Simulation summary

* Zr8C4N3 [C2/m, #12]: DFT-r2SCAN formation energy from the elements -1.38 eV/atom
* Cu4GaAl7O16 [P2/m, #10]: r2SCAN+U formation energy from the elements -2.50 eV/atom
* Pd5AlGe [P4/mmm, #123]: DFT-r2SCAN formation energy from the elements -0.59 eV/atom
* Ba2HfTiO6 [Fm-3m, #225]: r2SCAN+rVV10 formation energy from the elements -3.61 eV/atom
* Ag8Cd4SnSi3S16 [I-4m2, #119]: r2SCANh formation energy from the elements -0.56 eV/atom
* Pb27TiSn8Te36 [Pmm2, #25]: r2SCAN+rVV10 formation energy from the elements -0.44 eV/atom
* Tm2Ni2In [Cmmm, #65]: DFT-r2SCAN formation energy from the elements -0.58 eV/atom
* Nd4PTe3 [Cmmm, #65]: DFT-r2SCAN formation energy from the elements -1.76 eV/atom
* orthorhombic inverse perovskite Sr3SiO: DFT-HSE06 formation energy from the elements -1.36 eV/atom
* In8TcAs7S32 [I-4]: DFT-r2SCAN formation energy from the elements -0.32 eV/atom
* BaSrCaSeO6 [F-43m, #216]: DFT-r2SCAN formation energy from the elements -2.38 eV/atom
* Rb4BeP2 [R-3m, #166]: r2SCAN+rVV10 formation energy from the elements -0.49 eV/atom
* LuZnGaO4 [R3m, #160]: DFT-r2SCAN formation energy from the elements -2.58 eV/atom
* cubic BaF2: DFT-HSE06 formation energy from the elements -4.04 eV/atom [observed: formation enthalpy -1207.1 kJ/mol, or -4.1703 eV/atom (298 K)]
* Ca8Y7Bi8ZrSe32 [C2/m, #12]: DFT-r2SCAN formation energy from the elements -1.54 eV/atom
* InSbTe3 [P2/m], no spin: r2SCAN+rVV10 formation energy from the elements -0.26 eV/atom
* SrCoRuO5 [C2/c]: DFT-r2SCAN formation energy from the elements -1.74 eV/atom
* Y12Cu5Sb [Immm]: DFT-PBEsol formation energy from the elements -0.26 eV/atom
* MnAs2O6 [P-31m]: r2SCAN+U formation energy from the elements -1.64 eV/atom
* Heusler LiRhGa2: DFT-r2SCAN formation energy from the elements -0.58 eV/atom
* HfZrC [Imma, #74]: DFT-r2SCAN formation energy from the elements -0.76 eV/atom
* NaLiMn2Fe4(PO4)6 [P1, #1]: r2SCAN+U formation energy from the elements -2.31 eV/atom
* Zr8N5 [P-4m2, #115]: DFT-r2SCAN formation energy from the elements -1.52 eV/atom
* TmY3Bi8Ta4O28 [P2/m, #10]: DFT-r2SCAN formation energy from the elements -2.48 eV/atom
* Sr2PaO4 [Pbam, #55]: DFT-r2SCAN formation energy from the elements -3.39 eV/atom
* Ca2TiWO6 [P21/c]: r2SCAN+U+rVV10 formation energy from the elements -3.05 eV/atom
* LiBa3Mg [Pmc21]: DFT-PBEsol formation energy from the elements 0.02 eV/atom
* Cd2ZnSe2S [Cmc21, #36]: DFT-r2SCAN formation energy from the elements -0.81 eV/atom
* La3Pt8Au [R3m, #160]: DFT-r2SCAN formation energy from the elements -1.03 eV/atom
* Sc2Co3Be [R-3m, #166]: DFT-r2SCAN formation energy from the elements -0.27 eV/atom
* Ti2NbGa [Cmcm]: DFT-r2SCAN formation energy from the elements -0.36 eV/atom
* In4Se3 [Pnnm, #58]: r2SCAN+rVV10 formation energy from the elements -0.55 eV/atom